{"formula": "monoclinic Ge2Sb2Se2Te2S", "sg": "#8", "xc": "HSEsol", "remark": "doubtful: it includes the strain energy of another functional's geometry", "energy of mixing from Ge2Sb2Se2Te3 and Ge2Sb2Se2S3 in the Cm structure [meV/atom]": 32.86}